DFT results

| Compound | Space group | Method | Remark | Result |
|---|---|---|---|---|
| Bi6TiO8(PO4)2 | C2, no. 5 | r2SCAN+rVV10 | - | flatness of the Wulff construction 1.059; area fraction of the dominant facet family in the Wulff shape 22 %; area-averaged γ of the equilibrium crystal shape (ECS) 0.86 J/m2 |
| Cd2MnTe3 | P3m1, no. 156 | r2SCAN+rVV10 | - | flatness of the Wulff construction 1; area-averaged γ of the equilibrium crystal shape (ECS) 0.43 J/m2 |
| Ba2UO3N | Immm, no. 71 | r2SCAN | - | flatness of the Wulff construction 1.139; area-averaged γ of the equilibrium crystal shape (ECS) 0.79 J/m2 |
| Li4MgSb2 | R3m, no. 160 | r2SCAN+rVV10 | - | flatness of the Wulff construction 1 |
| Ca3Ni2O7 | Cmc21, no. 36 | r2SCAN | - | flatness of the Wulff construction 1.481 |
| modderite (cobalt arsenide) | - | r2SCAN | - | flatness of the Wulff construction 1.03; area fraction of the dominant facet family in the Wulff shape 37 %; area-averaged γ of the equilibrium crystal shape (ECS) 1.05 J/m2; formation energy of a 5-nanometer particle -0.075 eV atom⁻¹ |
| Zn2TaN3 | Cmc21, no. 36 | r2SCAN | - | flatness of the Wulff construction 1.28; area-averaged γ of the equilibrium crystal shape (ECS) 1.54 J/m2 |
| MnAu3(BrO3)6 | P-1, no. 2 | r2SCAN | with most of the surface rearranged | flatness of the Wulff construction 1.93; area fraction of the dominant facet family in the Wulff shape 34 %; formation energy of a 5-nanometer particle 0.114 eV atom⁻¹ |